| compound | symmetry | system | theory | result |
|---|---|---|---|---|
| strontium tantalum oxide SrTa4O11 | No. 182 | (10-10) face, terminated by 2 O over 2 O and 2 Ta | r²SCAN | outer atoms move out from slab middle (O) 0.28 Å |
| K2MoO3S(1 0 0) surface | No. 12 | terminated by K over O | r²SCAN | outer atoms move out from slab middle (K) -0.28 Å |
| CaBPO5 | P3121 | (01-12) surface, ending in BO2 over O | r²SCAN | outer atoms move out from slab middle (B) -0.42 Å; outer atoms move out from slab middle (O) -0.31 Å |
| intermetallic WAl5(11-20) surface | No. 182 | terminated by 3 Al over W2Al4 | r²SCAN | outer atoms move out from slab middle (Al) -0.01 Å |
| C10H8O6Zn(1 1 1) surface | No. 15 | terminated by H (out of HC2) over H (out of H2C2), HC (out of ZnHCO3), H, H, HO, C, ZnO3 (out of ZnHCO3), HC2 (out of H2C2), 2 C (out of HC2) and HO2 | r2SCAN+rVV10 | outer atoms move out from slab middle (H) -0.29 Å |
| thulium nickel silicide TmNiSi2 | No. 63 | (0 1 0) face, terminated by Si over Tm | r²SCAN | outer atoms move out from slab middle (Si) -0.07 Å |
| zirconium nickel arsenide ZrNi4As2 | No. 136 | (2 1 1) face, terminated by Ni over NiAs | r²SCAN | outer atoms move out from slab middle (Ni) -0.22 Å |
| zinc indium gallium selenide ZnInGaSe4 | No. 82 | (1 0 0) face, terminated by 2 Se over ZnInGa | r2SCAN+rVV10 | outer atoms move out from slab middle (Se) 0.10 Å |